{"compound": "As-for-Si substitution at an undercoordinated Si site (three Si–N back bonds, one dangling bond) near the interface in SiO2-capped Si3N4", "system": "2.0 Å into the amorphous Si3N4 from interface 1", "method": "HSE06", "remark": "one site in one model; one charge is only metastable; the glass itself may hold the carrier; this method missed its lab check", "defect level (0/-1) above EV of a-Si3N4 [eV]": 4.61}